| Crystal | Symmetry | Case | Functional | Result |
|---|---|---|---|---|
| SrRu2O6 | No. 162 | Se_O center, 1 in 18 | rev-vdW-DF2 | computed gap between filled and empty levels 0.000 eV |
| Cd6HgTe7 | No. 160 | Cd_Te (q = 0) center (site 2 of 7), 42-atom cell | HSE06 | computed gap between filled and empty levels 0.048 eV; net spin moment of the cell 0.000 μB; largest spin moment on one atom 0.000 μB |